Within HSE06, the (100) face of tetragonal double perovskite Cs2AgAuCl6 (7.2 Å film) is found to have an EA of 4.66 eV. trigonal Mg6IrBi2 (P31m) was studied in r²SCAN, where its lattice parameter a equals 7.957 Å and its c-axis length equals 3.749 Å. Na6Ca3Ge3SeBr17 (P1) was studied in HSE06, where its theoretical largest energy gap near the Fermi level equals 2.844 eV, its theoretical HOMO-LUMO gap equals 1.067 eV and its largest atomic spin magnetic moment equals 0.234 μB. Within HSE12s, Hf3Ta2NbC6 (P-3m1) is found to have an electronic density of states near the Fermi level (within about 0.4 eV) of 0.230 states/eV per atom.